First-principles data

TaVO5 (P21/m) | optB88-vdW (remark: doubtful: the cell's symmetry or starting geometry may have kept it from a lower structure) | electron band mass: 1.59 m0
Tl$_2$SnTe$_3$ (C2/m), -1.2% (001) biaxial strain | rev-vdW-DF2 | strain energy: 1.528 meV/atom | ⟨σ$_∥$⟩ (tension positive): -0.585 GPa
HfO2 (P42/nmc) | DFT-LDA | calculated minimum direct energy gap: 4.598 eV [experiment: HfO2 (phase not stated): smallest direct gap 5.9 eV]
Mg$_3$ZnO$_4$ (Pm-3m) | PET-OMat-S (machine-learned potential) | frequency of the lowest Γ-point optical mode (negative values denote imaginary frequencies): 179.0 cm^-1
SiC (Cm) | DFT-LDA | average DOS within approximately ±0.2 eV of the Fermi level: 0.169 states/eV per atom
W$_3$MoS$_7$Te, nanosheet, biaxial strain ε$_∥$ = -1.2% | HSE06@PBE | calculated electronic band gap: 2.27 eV
t-zirconium oxide, under 3 GPa | DFT (PBEsol) | unit-cell parameter a: 3.572 Å | unit-cell edge length c: 5.138 Å | mass per unit volume: 6.241 g/cm³ | average nearest-neighbor distance ⟨d$_{NN}$⟩: 2.076 Å | d$_{min}$(Zr–first shell): 2.076 Å | longest Zr bond length in the first coordination shell: 2.076 Å [experiment: ZrO2 (tetragonal, P42/nmc) at ambient pressure: a = 5.11 Å (face-centred fluorite-type cell), density 6.1 g/cm³ (high-temperature form)]
BeAu$_4$O$_6$ (R-3m) | SevenNet-l3i5 (machine-learned potential) | frequency of the lowest Γ-point optical mode (negative values denote imaginary frequencies): -206.4 cm^-1
RbOs$_2$S$_6$ (Fd-3m) | PET-OMat-S (machine-learned potential) | B$_0$: 57 GPa
rubidium chloride (Fm-3m), fixed KCl cell | PBE+D3(BJ) | electron band mass: 0.40 m0 [experiment: unstrained RbCl (Fm-3m): electron mass 1.03 m_e (polaron mass, cyclotron resonance)]
Ti$_4$Si$_3$Ge (Pmmm) | PET-OMat-S (machine-learned potential) (remark: without LO-TO splitting) | highest Γ-point phonon frequency: 366 cm^-1
WMo$_7$N$_8$ (Cm), under 6 GPa | DFT (PBE) | calculated electronic band gap: 0.00 eV
Mg3WO6 (R-3) | HSE03 | calculated electronic band gap: 4.31 eV
Sc$_2$InAlO$_6$ (P-6m2) | DFT (PBEsol) | electron band mass: 0.56 m0
2H-tungsten(IV) selenide, -3.6% (0001) biaxial strain | PBE0@PBE | calculated electronic band gap: 1.95 eV [experiment: unstrained WSe2 (P63/mmc): band gap 1.22 eV (indirect)]
TiSiC$_2$ (R3m) | SCAN | electron band mass: 0.71 m0